DFT results

At the DD-PBE0 on HSE06 geometries level, the scandium–titanium complex (Sc$_{Si}$–Ti$_{Si}$) in 4H-SiC (4H polytype, charge 0, spin 1/2, on the quasi-cubic site of Si and the quasi-cubic site of Si, about C1 symmetry, nucleus: Sc with 4 C at 2.08 to 2.17 Å, part of the defect, 2.17 Å from the atom with the most spin) (remark: transition-metal guests' couplings missed their lab check) shows an isotropic ⁴⁵Sc hyperfine coupling constant A$_{iso}$ of 35.8 MHz and an axial anisotropic part b of the scandium-45 hyperfine tensor (A∥ = a + 2b) of 29.7 MHz.

At the PBEsol on HSE06 geometries level, a scandium-for-zirconium substitution in monoclinic ZrO$_2$ in P2$_1$/c (charge +1, spin 1, about C1 symmetry, nucleus: Sc with 7 O at 2.10 to 2.22 Å, part of the defect, 2.16 Å from the atom with the most spin) (remark: transition-metal guests' couplings missed their lab check; a lower, rearranged state exists) shows an isotropic ⁴⁵Sc hyperfine coupling constant A$_{iso}$ of -9.57 MHz and an axial anisotropic part b of the scandium-45 hyperfine tensor (A∥ = a + 2b) of 0.46 MHz.

At the PBEsol on HSE06 geometries level, the beryllium–scandium complex (Be$_{Al}$–Sc$_{Al}$) in AlN (charge 0, spin 1/2, about C1 symmetry, nucleus: Sc with 4 N at 2.04 to 2.08 Å, part of the defect, 3.78 Å from the atom with the most spin) (remark: transition-metal guests' couplings missed their lab check) shows an isotropic ⁴⁵Sc hyperfine coupling constant A$_{iso}$ of -0.07 MHz and an axial anisotropic part b of the scandium-45 hyperfine tensor (A∥ = a + 2b) of 0.73 MHz.